DFT results

Crystal & Symmetry & Case & Method & Ionization energy [eV] \\
\hline
(010)-oriented monoclinic Lu$_{2}$Si$_{2}$O$_{7}$ surface & P2$_{1}$/c, #14 & - & DFT-r2SCAN & 6.99 \\
(100)-oriented tetragonal Sr$_{10}$Mg$_{5}$W$_{3}$Mo$_{2}$O$_{30}$ surface & I4/m, #87 & - & DFT-r2SCAN & 5.91 \\
(010)-oriented orthorhombic Cu$_{2}$GeTe$_{3}$ surface & Pnma, #62 & - & DFT-r2SCAN & 4.67 \\
(011)-oriented orthorhombic RbSbTeO$_{6}$ surface & Imma, #74 & - & DFT-r2SCAN & 5.07 \\
LiAlO2 & R-3m & (01-15) surface & DFT-r2SCAN & 5.59 \\
(001)-oriented orthorhombic BiScTe$_{3}$ surface & Pnma, #62 & - & r2SCAN+rVV10 & 5.18 \\
Cs2Te2S & Pnma & (201) surface & DFT-r2SCAN & 3.98 \\
(010)-oriented beta-ZnMoO$_{4}$ surface & - & - & DFT-r2SCAN & 7.42 \\
(101)-oriented tetragonal Sc$_{2}$Pt$_{2}$GeTe surface & I-42d, #122 & - & DFT-r2SCAN & 3.84 \\
(001)-oriented orthorhombic GaSbTe surface & Pnma, #62 & - & r2SCAN+rVV10 & 5.42 \\
GaBCH3F3 & P-3m1 & (0001) surface & r2SCAN+D4 & 7.22 \\
(010)-oriented monoclinic TlNbSe$_{3}$ surface & P2$_{1}$/c, #14 & - & r2SCAN+rVV10 & 5.32 \\